Calculated properties

Q: What does r2SCAN meta-GGA give for Gd$_5$Ru$_2$O$_{12}$ (#12)?
A: The percent change in lattice parameter a per 1% change in volume is 0.29, the axial strain ε$_b$ (%) at a volume strain of 1% is 0.35 and the relative change in cell parameter c (%) for a relative volume change of 1% is 0.36.

Q: What does r2SCAN meta-GGA give for GaAlP2 (R3m)?
A: The percent change in lattice parameter a per 1% change in volume is 0.34 and the relative change in cell parameter c (%) for a relative volume change of 1% is 0.33.

Task: estimate the r2SCAN meta-GGA result for 2H delafossite AgAlO$_2$.
Answer: percent change in lattice parameter a per 1% change in volume 0.38 and relative change in cell parameter c (%) for a relative volume change of 1% 0.24

Task: estimate the r2SCAN meta-GGA result for Y(SeO$_3$)F (#11).
Answer: percent change in lattice parameter a per 1% change in volume 0.22, axial strain ε$_b$ (%) at a volume strain of 1% 0.23 and relative change in cell parameter c (%) for a relative volume change of 1% 0.42

Q: What does r2SCAN+U give for Sr2Ni(SeO3)2Cl2 (P21/c)?
A: The percent change in lattice parameter a per 1% change in volume is 0.19, the axial strain ε$_b$ (%) at a volume strain of 1% is 0.34 and the relative change in cell parameter c (%) for a relative volume change of 1% is 0.44.

Task: estimate the r2SCAN meta-GGA result for CaYCuSeS2 (Cmcm).
Answer: percent change in lattice parameter a per 1% change in volume 0.22, axial strain ε$_b$ (%) at a volume strain of 1% 0.41 and relative change in cell parameter c (%) for a relative volume change of 1% 0.37

Task: estimate the r2SCAN+rVV10 result for Sr$_3$SiO (#74).
Answer: percent change in lattice parameter a per 1% change in volume 0.34, axial strain ε$_b$ (%) at a volume strain of 1% 0.36 and relative change in cell parameter c (%) for a relative volume change of 1% 0.30

Q: What does r2SCAN meta-GGA give for orthorhombic LaInO$_3$?
A: The percent change in lattice parameter a per 1% change in volume is 0.29, the axial strain ε$_b$ (%) at a volume strain of 1% is 0.41 and the relative change in cell parameter c (%) for a relative volume change of 1% is 0.30.